Simulation summary

lanthanum iridium silicide LaIrSi3 in I4mm, (100) slab, 6.4 Å film by GGA-PBE → mean distance to the nearest neighbour 2.537 Å, distance between the film's outermost nuclei 4.419 Å, shortest distance between two atoms 2.325 Å
CoNiSi4 in P4/mmm, (101) surface, 12.4 Å film by GGA-PBE → mean distance to the nearest neighbour 2.313 Å, distance between the film's outermost nuclei 10.79 Å, shortest distance between two atoms 2.281 Å
chalcopyrite CdSnP2 in I-42d, (110) surface, 6.3 Å film by r²SCAN → mean distance to the nearest neighbour 2.491 Å, distance between the film's outermost nuclei 4.852 Å, shortest distance between two atoms 2.410 Å
Ti2Mo2CN3 in Imm2, (100) surface, 5.7 Å film by GGA-PBEsol → mean distance to the nearest neighbour 2.015 Å, distance between the film's outermost nuclei 4.151 Å, shortest distance between two atoms 1.988 Å